Calculated properties

Q: What does GGA-PBEsol give for Cs2MgICl3 (space group Immm, No. 71)?
A: The relative permittivity ε_r (electronic contribution, averaged over directions) is 2.925 and the polarization-averaged long-wavelength refractive index is 1.710.

Task: estimate the r2SCAN meta-GGA result for Bi2VSbO8 (space group I-4, No. 82).
Answer: relative permittivity ε_r (electronic contribution, averaged over directions) 5.899, polarization-averaged long-wavelength refractive index 2.429 and birefringence (n_e − n_o) -0.100

Task: estimate the GGA-PBEsol result for K2MgSiS4 (space group I-42m, No. 121).
Answer: relative permittivity ε_r (electronic contribution, averaged over directions) 4.253, polarization-averaged long-wavelength refractive index 2.062 and birefringence (n_e − n_o) 0.108

Q: What does LDA+U give for Na3MoO3F3 (space group R3, No. 146)?
A: The relative permittivity ε_r (electronic contribution, averaged over directions) is 2.563, the polarization-averaged long-wavelength refractive index is 1.601 and the birefringence (n_e − n_o) is -0.093.

Q: What does r²SCAN+D3(BJ) give for K2SnTeO6 (space group R3)?
A: The relative permittivity ε_r (electronic contribution, averaged over directions) is 3.010, the polarization-averaged long-wavelength refractive index is 1.735 and the birefringence (n_e − n_o) is -0.162.

Q: What does r2SCAN meta-GGA give for CdHgC4N4SeS3 (space group P1, No. 1)?
A: The relative permittivity ε_r (electronic contribution, averaged over directions) is 3.450 and the polarization-averaged long-wavelength refractive index is 1.857.

Task: estimate the GGA-PBEsol result for SiS2 (silicon disulfide) (space group Pnnm, No. 58) (remark: doubtful).
Answer: relative permittivity ε_r (electronic contribution, averaged over directions) 12.20 and polarization-averaged long-wavelength refractive index 3.493

Task: estimate the r2SCAN meta-GGA result for Ga5InN6 (gallium indium nitride) (space group P3m1, No. 156) (remark: doubtful).
Answer: relative permittivity ε_r (electronic contribution, averaged over directions) 6.035 and polarization-averaged long-wavelength refractive index 2.457

Task: estimate the r²SCAN+D3(BJ) result for NaLiMgCl4 (sodium lithium magnesium chloride) (space group P2/m, No. 10).
Answer: relative permittivity ε_r (electronic contribution, averaged over directions) 2.597 and polarization-averaged long-wavelength refractive index 1.611

Task: estimate the GGA-PBEsol result for Cs2Ag2Si3C (space group Pmm2) (remark: doubtful).
Answer: relative permittivity ε_r (electronic contribution, averaged over directions) 5.311 and polarization-averaged long-wavelength refractive index 2.304

Task: estimate the r²SCAN+D3(BJ)-ATM result for ZnInAlS4 (zinc indium aluminum sulfide) (space group I-4, No. 82) (+3% (100) biaxial strain, out-of-plane dimension fixed).
Answer: relative permittivity ε_r (electronic contribution, averaged over directions) 4.978 and polarization-averaged long-wavelength refractive index 2.231

Task: estimate the r2SCAN meta-GGA result for Ba4AsSbBr2 (space group P2/m, No. 10) (remark: doubtful).
Answer: relative permittivity ε_r (electronic contribution, averaged over directions) 5.550 and polarization-averaged long-wavelength refractive index 2.356

Task: estimate the r²SCAN+D3(BJ)-ATM result for CdZn3W4O16 (cadmium zinc tungsten oxide) (space group P2, No. 3) (cell parameters taken from MgZn3W4O16).
Answer: relative permittivity ε_r (electronic contribution, averaged over directions) 4.891 and polarization-averaged long-wavelength refractive index 2.212

Task: estimate the EV93 result for Ba2CaSrNb2O9 (space group P-3m1).
Answer: relative permittivity ε_r (electronic contribution, averaged over directions) 4.338, polarization-averaged long-wavelength refractive index 2.083 and birefringence (n_e − n_o) -0.111

Task: estimate the GGA-PBEsol result for Bi2OSe2 (space group Cmc2_1, No. 36) (remark: doubtful).
Answer: relative permittivity ε_r (electronic contribution, averaged over directions) 15.19, average lattice thermal conductivity at room temperature 0.947 W/m·K, average κ_L at room temperature (isotopically pure) 0.950 W/m·K and polarization-averaged long-wavelength refractive index 3.897

Task: estimate the GGA-PBEsol result for Li4CuNBrCl (space group Imm2) (remark: doubtful).
Answer: relative permittivity ε_r (electronic contribution, averaged over directions) 4.666 and polarization-averaged long-wavelength refractive index 2.160

Q: What does EV93 give for Ba2Sr2SbBr5 (space group Immm)?
A: The relative permittivity ε_r (electronic contribution, averaged over directions) is 3.938 and the polarization-averaged long-wavelength refractive index is 1.984.

Task: estimate the GGA-PBEsol result for AgLiAl2Se4 (silver lithium aluminum selenide) (space group I-4, No. 82).
Answer: relative permittivity ε_r (electronic contribution, averaged over directions) 6.126, polarization-averaged long-wavelength refractive index 2.475 and birefringence (n_e − n_o) -0.016

Task: estimate the GGA-PBEsol result for Y2AlGaO4S2 (space group I4mm, No. 107).
Answer: relative permittivity ε_r (electronic contribution, averaged over directions) 4.880, polarization-averaged long-wavelength refractive index 2.209 and birefringence (n_e − n_o) 0.042

Task: estimate the GGA-PBEsol result for YMoN3 (yttrium molybdenum nitride) (space group Ama2, No. 40) (biaxially strained by +1.5% in the (010) plane) (remark: doubtful).
Answer: relative permittivity ε_r (electronic contribution, averaged over directions) 8.514 and polarization-averaged long-wavelength refractive index 2.918

Task: estimate the GGA-PBEsol result for SrCaPd2O6 (space group Amm2) (remark: doubtful).
Answer: relative permittivity ε_r (electronic contribution, averaged over directions) 9.502 and polarization-averaged long-wavelength refractive index 3.083

Task: estimate the GGA-PBEsol result for Rb2Li2Cd2SeS3 (space group C2, No. 5).
Answer: relative permittivity ε_r (electronic contribution, averaged over directions) 4.780 and polarization-averaged long-wavelength refractive index 2.186

Task: estimate the AK13 result for Y2CuAgSe4 (yttrium copper silver selenide) (space group Cm, No. 8).
Answer: relative permittivity ε_r (electronic contribution, averaged over directions) 6.889 and polarization-averaged long-wavelength refractive index 2.625

Q: What does GGA-PBEsol give for Pb2BO3Br (space group P321, No. 150)?
A: The relative permittivity ε_r (electronic contribution, averaged over directions) is 4.474, the polarization-averaged long-wavelength refractive index is 2.115 and the birefringence (n_e − n_o) is -0.006.